First-principles data

Crystal	Symmetry	Functional	Result
Rh2IrGa8	C2/m	r2SCAN meta-GGA	G 49.4 GPa; Young modulus 132 GPa; Poisson's ratio 0.33; ρ 9.17 g/cm³; bulk modulus −V(∂P/∂V) 130 GPa; universal anisotropy factor AU 0.23
Ca2Pd4Sn3	Cmce	r2SCAN meta-GGA	imaginary part of the interband dielectric function at 3 eV 7.2; imaginary part of the interband dielectric function at 5 eV 7.0
YZr2Cu4Ge4	Immm	r2SCAN meta-GGA	resistivity × MFP, worst axis 33.0 ×10⁻¹⁶ Ω m²
RhAuIn2	P4/mmm	r2SCAN meta-GGA	compression modulus 127 GPa